Q: What does r2SCAN+rVV10 give for the reaction RuCp2 → C10H9Ru* + H* (by C-H scission, with the H going to the surface's N; RuCp2 = bis(cyclopentadienyl)ruthenium) at a full inhibitor layer of acetic acid (bound by AcOH → C2H3O2* + ½ H2; 5.6 per nm²) on pristine TiN(100) (1.78 nm² cell) (remark: not checked against measurements; a higher saddle may lie on the way)?
A: The transition-state energy referenced to the reactants at infinite separation is 3.12 eV, the transition-state energy relative to the adsorbed state is 3.67 eV and the shift of the transition-state energy by the inhibitor, inhibited less uninhibited surface, each at its best site is 2.88 eV.

Q: What does PBEsol give for aluminium [Fm-3m] (under a constant hydrostatic tension of 2 GPa, in tension along [100], other stresses relaxed, stress and strain counted from the hydrostatic state) (remark: not checked against measurements; in r2SCAN an instability sets in before the peak)?
A: The ideal tensile strength (first maximum of the true stress) is 11.4 GPa and the nominal tensile strain at the stress maximum is 35 %.

Q: What does ωB97M(2)//PBE0-D3(BJ) give for the gas-phase reaction CHCF → CCF + H?
A: The ΔH_298K of reaction is 567.4 kJ mol⁻¹.

Q: What does r²SCAN give for the Σ3 (11-1)/(-1-15)[1-10] asymmetric tilt grain boundary in rock-salt HfN?
A: The d_min(Hf-Hf) is 3.06 angstrom, the minimum Hf-N internuclear distance is 2.10 angstrom and the d_min(N-N) is 3.02 angstrom.

Q: What does r2SCAN-D4//ωB97X-D3(BJ) give for the vapor-phase elimination of atomic O from MoO(NH2)2 to give Mo(NH2)2 (remark: not checked against measurements; a ground state's spin is unsure)?
A: The energy required to break the bond at T = 0 K is 6.57 eV.

Task: estimate the r2SCAN on r2SCAN+rVV10 geometries result for an isolated slab with 8 metal-atom layers built from bulk ferroelectric Pca21 ZrO2 in the (110) orientation (polar axis c, with 1 × (3 O replaced by 2 N) on each face per 37 Å² cell) (remark: not checked against measurements).
Answer: specific surface energy (mean of both faces, relative to the crystal and free NH3 and H2O at 0 K) 3.60 J/m2, ΔE vs. bulk m-phase (P21/c) and free NH3 and H2O at 0 K 1095.4 meV per cation, energy of the parent bulk crystal relative to the bulk monoclinic (P21/c) phase 50.0 meV per cation, E_sub per 2 N replacing 3 O (bare film reference, NH3 source, H2O by-product, negative if favorable) 4.527 eV and absolute value of the vacuum-level discontinuity across the film 0.01 eV

Task: estimate the r2SCAN on r2SCAN+rVV10 geometries result for a surface Al atom (bonded to 6 Ni and 2 Al, and to N of the adsorbate; 0.2 Å above the adsorbate-free surface's top heavy atom) beside intact adsorbed pyridine on pristine NiAl(110) (coverage 1.08 per nm²).
Answer: net Bader charge of the aluminum atom in the ground state 1.75 e and Q_Bader of Al (final state, incl. core-hole charge) 0.34 e

Q: What does rev-vdW-DF2 give for CH3CN(ads) → CH2CN(ads) + H(ads) on CoSi(100) with mixed Co/Si termination (remark: not checked against measurements)?
A: The energy of reaction with all species adsorbed separately is 0.49 eV.

Q: What does r2SCAN-D4//ωB97X-D3(BJ) give for the gas-phase dissociative ionization e⁻ + SiF3(NCO) → SiF3 + NCO⁺ + 2 e⁻ (remark: not checked against measurements)?
A: The 0 K thermochemical threshold energy is 17.01 eV.

Task: estimate the r²SCAN result for O vacancy with added F near the amorphous HfO2/amorphous InGaZnO4 interface (2.4 Å into the amorphous InGaZnO4 from interface 1) (remark: one site in one model; includes a wider rearrangement of the stack; a lower structure may be missing; not checked against measurements).
Answer: binding energy versus interstitial F 5.0 Å into amorphous InGaZnO4, positive if bound, p-type limit with EF at the a-InGaZnO4 VBM 1.42 eV, F binding energy relative to interstitial F 5.0 Å into a-InGaZnO4, positive if bound, EF at midgap of a-InGaZnO4 1.42 eV and Eb(F) referenced to F interstitial 5.0 Å inside a-InGaZnO4, bound > 0, EF = EC of a-InGaZnO4 1.42 eV

Task: estimate the r²SCAN result for C2/m β-Ga2O3 with 8.33% Sn-for-Ga substitution (3.2×10²¹ dopants per cm³) (periodic array of neutral dopants, site beside 6 O, at the undoped r2SCAN lattice, site symmetry m, no spin-orbit coupling) (remark: the same calculation in HSE06 missed its lab check).
Answer: calculated dopant-induced band-gap change ΔEg between host-derived band edges -0.151 eV

Task: estimate the r2SCAN+rVV10 result for antipolar orthorhombic (Pbca) Hf0.5Zr0.5O2 doped with 18.8 cat.% Ce (stress-free, one quasi-random Hf13Zr13Ce6O64 cell).
Answer: volume per cation 34.78 Å3

Q: What does ωB97X-D3(BJ) give for gaseous AlMe3(NMe3)⁺ (doublet, cation of: trimethyl(trimethylamine)aluminium)?
A: The largest angle subtended at Al by C and N is 111 deg.

Task: estimate the harmonic transition-state theory on r2SCAN+rVV10//rev-vdW-DF2 result for the reaction W((CH3)3CN)2* → W(CH3C(CH2)(CH3)N)((CH3)3CN)* + H* on W(110) (remark: the same calculation in rev-vdW-DF2 missed its lab check on barriers).
Answer: log10 k_fwd (s⁻¹) at 200 °C 8.2, log10 k_fwd (s⁻¹) at 300 °C 8.8 and log10 k_fwd (s⁻¹) at 400 °C 9.2

Q: What does rev-vdW-DF2 give for one In-for-Si substitution 4.5 Å deep in IrSi(011) with Si termination (axes b < a < c) (remark: this method missed its lab check on pure metals; a whole plane shifted sideways, so it may depend on the slab's size)?
A: The reaction energy of In-for-Si substitution by InH3 gas, with 3/2 H2(g) and solid Si as by-products is -0.09 eV.

Task: estimate the RPBE ΔSCF on r2SCAN+rVV10 geometries result for a Cl atom (in AlCl2; bonded to Al) of the adsorbed product of the step AlCl3 → AlCl2* + Cl* on bare Ir(111) (coverage 0.98 per nm²) (remark: its lab check passed, but had no case like this; the product may have lower forms).
Answer: Cl 2p3/2 BE (vs. EF, one-point calibration to experiment) 198.37 eV

Task: estimate the rev-vdW-DF2 result for the reaction Rh(Me-amd)(CO)* → Rh(Me-amd)* + CO* on Si-terminated MnP-type RhSi(011) (axes b < a < c) (Me-amd: N,N'-dimethylacetamidinate).
Answer: transition-state Rh–C bond length for the bond being broken 3.76 angstrom, ν‡ (magnitude of the imaginary frequency, fixed slab) 84 1/cm, net QTAIM charge on the adsorbate in the transition state -1.21 e and zero-point energy correction to the forward activation energy -0.03 eV

Task: estimate the r²SCAN result for MoSi2 [I4/mmm] (C11b structure, under a constant hydrostatic pressure of 4 GPa, in tension along [001], other stresses relaxed, stress and strain counted from the hydrostatic state) (remark: past the first instability in r2SCAN).
Answer: d(Mo–Si) of the most stretched bond at tensile strain ε = 12.5% 2.979 angstrom, d(Mo–Si) of the most stretched bond at tensile strain ε = 15% 3.062 angstrom, d(Mo–Si) of the most stretched bond at tensile strain ε = 17.5% 3.150 angstrom, d(Mo–Si) of the most stretched bond at tensile strain ε = 20% 3.240 angstrom and d(Mo–Si) of the most stretched bond at tensile strain ε = 22.5% 3.335 angstrom

Q: What does r2SCAN+rVV10//PBE0-D3(BJ) give for the gas-phase reaction SiBr2I2 → SiBr2 + I2 (remark: the same calculation in ωB97M-V missed its lab check on main-group barriers; the saddle lies below the separated products)?
A: The single-step activation enthalpy at 298 K is 271.8 kJ mol⁻¹.

Q: What does rev-vdW-DF2//r2SCAN+rVV10 give for SiCl4 adsorbed on hydroxylated monoclinic HfO2(001), with 7.6 bridging OH per nm² (coverage 0.95 per nm², intact) (remark: not checked against measurements)?
A: The electronic adsorption energy ΔE_ads, exothermic negative is -1.37 eV.

Q: What does HSE06 on r2SCAN geometries give for an O atom (bonded to 1 In, 1 Ga and 2 Zn; 3.91 Å from the defect) at interstitial H (charge -1; as a hydroxyl; nearest metals Ga at 2.2 Å, Zn at 2.3 Å, Ga at 2.7 Å, Ga at 2.7 Å and In at 3.0 Å) in InGaZnO4 (amorphous) (remark: such values missed their lab check; a learned potential made the glass; metals trap two of the electrons, and in HSE06 such forms are almost never as stable as charge +1)?
A: The ¹⁷O quadrupole coupling C_Q (eQV_zz/h) is -2.48 MHz.

Q: What does scalar-relativistic ωB97M-V give for an isolated neutral Mn–Ga atom pair (lowest electronic state found, relative to the separate atoms) (remark: not checked against measurements)?
A: The energy relative to the separated atoms at R = 0.25 Å is 8256.0 eV, the energy relative to the separated atoms at R = 0.3 Å is 5353.8 eV, the energy relative to the separated atoms at R = 0.35 Å is 3674.4 eV, the energy relative to the separated atoms at R = 0.4 Å is 2550.3 eV, the energy relative to the separated atoms at R = 0.45 Å is 1754.0 eV and the energy relative to the separated atoms at R = 0.5 Å is 1236.0 eV.

Task: estimate the PBEsol on r2SCAN+rVV10 geometries result for a free-standing (110) film of 8 cation layers cut from monoclinic (P21/c) Hf0.5Zr0.5O2 (Hf and Zr in alternate planes, at +1.5% biaxial strain, bare) (remark: not checked against measurements).
Answer: specific surface energy (mean of both faces, relative to the equally strained crystal) 1.41 J/m2, E_rel (ref. bulk m-phase, P21/c, at zero strain) 448.3 meV per cation, relative energy of the identically strained bulk counterpart (unstrained monoclinic P21/c bulk taken as zero) 17.1 meV per cation and absolute value of the vacuum-level discontinuity across the film 0.03 eV

Task: estimate the ωB97M-V//PBE0-D3(BJ) result for the gas-phase reaction BMe2(OtBu) → BMe(OtBu) + Me (remark: not checked against measurements).
Answer: bond dissociation energy at 298 K (as an enthalpy) 424.5 kJ mol⁻¹, ΔGr at 298 K and 1 bar 375 kJ mol⁻¹, ΔGr at 500 K and 1 bar 341 kJ mol⁻¹ and ΔGr at 700 K and 1 bar 307 kJ mol⁻¹

Task: estimate the harmonic transition-state theory on optB88-vdW//rev-vdW-DF2 result for the reaction Rh(Cp)* → Rh* + (Cp)* on Al/Rh-terminated RhAl(110) (remark: the same calculation in rev-vdW-DF2 missed its lab check on barriers; a much lower path may exist; DFT didn't follow the whole path).
Answer: log10 k_fwd (s⁻¹) at 200 °C -6.4, log10 k_fwd (s⁻¹) at 300 °C -3.1, log10 k_fwd (s⁻¹) at 400 °C -0.7 and log10 kb (s⁻¹ per site, unit coverages) at 300 °C 4.6

Task: estimate the scalar-relativistic LDA result for an isolated neutral P–Ar atom pair (lowest electronic state found, relative to the separate atoms) (remark: not checked against measurements).
Answer: energy relative to the separated atoms at R = 1.6 Å 6.092 eV, energy relative to the separated atoms at R = 1.8 Å 2.954 eV, energy relative to the separated atoms at R = 2 Å 1.719 eV, energy relative to the separated atoms at R = 2.2 Å 1.290 eV, energy relative to the separated atoms at R = 2.4 Å 0.749 eV and energy relative to the separated atoms at R = 2.6 Å 0.330 eV

Task: estimate the HSE06 result for a vacancy of Mo beside O on S's site in free-standing monolayer 2H-MoS2 (remark: such values missed their lab check).
Answer: acceptor ionization energy (−/0) 1.16 eV, transition level ε(−/0) measured down from the CBM 1.06 eV, (0/-1) charge transition level relative to the vacuum level -5.22 eV, transition level ε(2−/−) measured from the VBM 2.12 eV, transition level ε(2−/−) measured down from the CBM 0.10 eV and (-1/-2) charge transition level relative to the vacuum level -4.26 eV

Task: estimate the r2SCAN+rVV10//PBE0-D3(BJ) result for the gas-phase reaction Al(N(CH3)2)2(Me-amd) → Al(N(CH3)2)2 + Me-amd (Me-amd: N,N'-dimethylacetamidinate) (remark: not checked against measurements).
Answer: ΔH_298K of reaction 461.3 kJ mol⁻¹

Q: What does RPBE give for AuAl2 [Fm-3m] (fluorite-type structure, in shear on (001) along [100], other stresses relaxed) (remark: the same calculation in r2SCAN missed its lab check; the structure may change to another form before the highest stress)?
A: The ideal shear strength τ_max (first peak of true stress vs. strain) is 4.09 GPa.

Task: estimate the B2GP-PLYP-D3(BJ)//ωB97X-D3(BJ) result for the gas-phase dissociative electron attachment e⁻ + As(NH2)2 → As(NH2) + NH2⁻ (remark: not checked against measurements; a ground state's spin is unsure).
Answer: 0 K thermochemical threshold energy 2.14 eV

Q: What does r2SCAN with semicore states give for an In atom (bonded to 6 O at 2.06 to 2.32 Å) in a-In–Ga–Zn–O with cation ratio In:Ga:Zn = 4:2:3 (defect-free, quenched sample 3) (remark: such values missed their lab check, which had only other elements; a learned potential made the glass)?
A: The quadrupole coupling constant C_Q of ¹¹⁵In is -310 MHz.

Q: What does LAK on r2SCAN+rVV10 geometries give for the 2H polytype of MoS2 (P63/mmc) with vanadium replacing 12.5% of the molybdenum (2.3×10²¹ dopant atoms per cm³) (bulk layered crystal, periodic array of neutral dopants, at the undoped r2SCAN+rVV10 lattice, no spin-orbit coupling) (remark: not checked against measurements)?
A: The mean energy of the V d level in the valence band (above the valence band edge) is -0.920 eV, the bottom of the V d level in the valence band (above the valence band edge) is -1.28 eV, the top of the V d level in the valence band (above the valence band edge) is -0.490 eV, the filling of the V d level in the valence band is 82 % and the share on V of the V d level in the valence band is 29 %.